DFT results

| Crystal | Symmetry | Case | Theory | Remark | net magnetic moment μ [μ_B/atom] |
|---|---|---|---|---|---|
| trigonal Pd5Ni | P-3m1 | (10-10) face, 4.8-Å-thick slab | WC | - | 0.33 |
| VSnS4 | - | ultrathin sheet | HSEsol | - | 0.15 |
| monoclinic CoNi2 | C2/m | (1 0 0) face, 18.0-Å-thick slab | PBEsol | - | 0.99 |
| monoclinic CoPt | C2/m | (0 0 1) face, 13.3-Å-thick slab | PBEsol | - | 1.13 |
| monoclinic Ba2SbVO6 | Pm | - | r2SCAN | - | 0.07 |
| FeNi | P-6m2 | (11-20) surface, 5.0 Å film | PBE | - | 1.80 |
| LiMgPdSn-type VFeCoAl | - | (1 1 0) face, 8.0-Å-thick slab | AM05 | - | 0.02 |
| monoclinic RuCo | P2/m | (0 0 1) face, 12.7-Å-thick slab | PBE | doubtful | 0.48 |
| cubic Fe7Pd | Im-3m | - | WC | - | 2.30 |
| α-manganese sulphate | - | - | LDA+U | - | 0.83 |
| rhombohedral CoNi3O6 | R3 | - | PBEsol | - | 0.27 |
| orthorhombic CoNiCu | Imm2 | (0 1 0) face, 3.5-Å-thick slab | PBE | - | 0.81 |
| L21 Co2MnSi | - | (1 1 0) face, 5.9-Å-thick slab | PBE | - | 1.07 |
| NiAs-type chromium monoantimonide | P6_3/mmc | - | LDA | - | 1.35 |
| Fe3CoPdNi | Amm2 | - | LDA | - | 1.68 |
| ordered CrI0.5Br2.5 | - | ultrathin sheet | vdW-DF2 | - | 0.75 |
| CoPtNi | I4mm | (110) surface, 5.6 Å film | r2SCAN | - | 1.11 |
| CrSiTe3 | - | sheet | LDA | - | 0.60 |
| tetragonal CrFe4B2Si | I4/mcm | - | PBEsol | - | 0.74 |
| cubic FeGe2TaO6 | Fm-3m | - | RPBE | - | 0.10 |
| orthorhombic CoNi3B2 | Fmm2 | (1 1 0) face, 7.3-Å-thick slab | LDA | - | 0.14 |
| RhCo | P-6m2 | (11-20) surface, 5.3 Å film | PBE | - | 1.49 |
| hexagonal CoAg | P-6m2 | (11-20) face, 8.0-Å-thick slab | LDA | - | 0.82 |
| hexagonal Tl2VCS | P-6m2 | - | r2SCAN | - | 0.20 |
| dhcp cobalt metal | - | (10-10) face, 8.6-Å-thick slab | r2SCAN | - | 1.81 |
| tetragonal Fe2PBr | P4mm | ultrathin sheet, 2 layers thick | PBE+rVV10L | - | 1.15 |
| CrPd3Co2O6 | C2/m | (010) surface, 12.8 Å film | PBEsol | - | 0.34 |
| orthorhombic Fe2CoCu | Pmmm | - | PBE | - | 1.58 |
| tetragonal TiAu2 | I4/mmm | (0 0 1) face, 16.9-Å-thick slab | LDA | - | 0.00 |
| rhombohedral Ru4Co3 | R-3m | (11-20) face, 6.5-Å-thick slab | PBEsol | - | 0.58 |
| orthorhombic TiNbO4 | Pnc2 | (0 1 0) face, 9.3-Å-thick slab | r2SCAN | - | 0.00 |
| orthorhombic Fe2CoNi | Pmmm | - | PBEsol | - | 1.76 |